Computed values

[DFT (LDA)] NiRuBi₂O₆ [P4/mmm, No. 123] (remark: doubtful: it includes the strain energy of another functional's geometry): E_form = -1.16 eV/atom
[DFT (r2SCAN)] LuAsO₄ [I4₁/a, No. 88]: E_form = -2.61 eV/atom
[DFT (PBEsol)] ordered Cd₀.₈Hg₀.₂O [C2/m, No. 12]: E_form = -0.91 eV/atom
[DFT (r2SCAN)] As₃Se₃O [P6₃/m, No. 176]: E_form = -0.19 eV/atom
[DFT (r2SCAN)] CdHfF6 [R-3] (remark: doubtful: it relaxed to a cell whose proportions differ from the given one's by over 8%): E_form = -3.51 eV/atom
[LAK] MgScIn6 [P4/mmm] (remark: doubtful: it includes the strain energy of another functional's geometry): E_form = -0.14 eV/atom
[PET-OMAD-S (machine-learned potential)] AgLi₃H₄Se₄ [P2, No. 3] (remark: doubtful: it relaxed to a cell whose proportions differ from the given one's by over 8%): E_form = -0.48 eV/atom
[rVV10] C₁₇H₁₀N₅O₈Te₄ [P-1, No. 2]: E_form = -0.08 eV/atom
[LAK] Bi3O4Br [P4/mmm]: E_form = -1.42 eV/atom
[BEEF-vdW] CsRbK4I6 [C2/m] (remark: doubtful: it includes the strain energy of another functional's geometry): E_form = -1.72 eV/atom
[TPSS] Mg2AgAlS4 [Aem2] (remark: doubtful: it includes the strain energy of another functional's geometry): E_form = -1.10 eV/atom
[AM05] Ni₂MoCrTi₄ [P4/mmm, No. 123] (remark: doubtful: it includes the strain energy of another functional's geometry): E_form = -0.24 eV/atom
[DFT (r2SCAN)] Bi₂Ru [Pnnm, No. 58]: E_form = 0.08 eV/atom
[DFT (r2SCAN)] BaPAs [P2₁/m, No. 11]: E_form = -0.89 eV/atom
[DFT (PBEsol)] Mn5Ga2Pb [I-4m2] (remark: not the ground state): E_form = 0.23 eV/atom
[BEEF-vdW] WMo4Si3 [I4/mcm] (remark: doubtful: it includes the strain energy of another functional's geometry): E_form = -0.35 eV/atom
[DFT (LDA)] Co8TiMn3Ga4 [Pm-3m] (remark: doubtful: it includes the strain energy of another functional's geometry): E_form = -0.32 eV/atom
[GAM] Al6C3N2 [R-3m]: E_form = 0.30 eV/atom
[SCAN+rVV10] Mg4RhCu2Ag [R-3m] (remark: doubtful: it includes the strain energy of another functional's geometry): E_form = -0.27 eV/atom
[DFT (r2SCAN)] LiP₃O₈ [C2/m, No. 12]: E_form = -2.25 eV/atom
[N12] AlIrLu [P-62m, No. 189]: E_form = -0.92 eV/atom
[DFT (PBEsol)] Cu₁₅Pd [P-6m2, No. 187]: E_form = 0.00 eV/atom
[MS2] Ga₂NiHf₆ [P-62m, No. 189] (remark: doubtful: it includes the strain energy of another functional's geometry): E_form = -0.40 eV/atom
[MS2] CrFrSe₂ [R-3m, No. 166]: E_form = -0.91 eV/atom